Calculations on BiSbTe2Se2 (space group Cm) (temperature: 600, bands: hse06, carriers: electrons, doping: 19) with strained cells' stresses (r2SCAN+rVV10) yield a longitudinal modulus, as AMSET was given it of 43 GPa.
With strained cells' stresses (r2SCAN), we obtain for Bi2MoO6 (space group Pca21) (temperature: 900, bands: hse06, carriers: electrons, doping: 19) a longitudinal modulus, as AMSET was given it of 107 GPa.
Calculations on Bi6TeO12 (space group R-3) (temperature: 900, bands: hse06, carriers: electrons, doping: 19) with strained cells' stresses (r2SCAN) yield a longitudinal modulus, as AMSET was given it of 105 GPa.
With strained cells' stresses (r2SCAN), we obtain for HgAl2GeSb4 (space group I-42m) (temperature: 600, bands: hse06, carriers: electrons, doping: 19) a longitudinal modulus, as AMSET was given it of 90 GPa.
With strained cells' stresses (r2SCAN+U+rVV10), we obtain for Ni3SrBa2O9 (space group R-3c) (temperature: 600, bands: hse06, carriers: electrons, doping: 19) a longitudinal modulus, as AMSET was given it of 202 GPa.
With strained cells' stresses (r2SCAN), we obtain for ZnSb2 (space group P41212) (temperature: 600, bands: hse06, carriers: electrons, doping: 19) a longitudinal modulus, as AMSET was given it of 77 GPa.
With strained cells' stresses (r2SCAN), we obtain for ZnWN2 (space group P63/mmc) a longitudinal modulus, as AMSET was given it of 457 GPa.
With strained cells' stresses (r2SCAN), we obtain for B2CS (space group I-42d) a longitudinal modulus, as AMSET was given it of 517 GPa.